Calculated properties

With r²SCAN, we obtain for CsRbTeCl₄Br₂ (I4̄m2) an energy of mixing from Cs2TeCl4Br2 and Rb2TeCl4Br2 in the I4/mmm structure of 1.600 meV/atom.

With r2SCAN+SOC, we obtain for CsRb₃Te₂Cl₈Br₄ (P4̄m2) an energy of mixing from Cs2TeCl4Br2 and Rb2TeCl4Br2 in the I4/mmm structure of 0.879 meV/atom.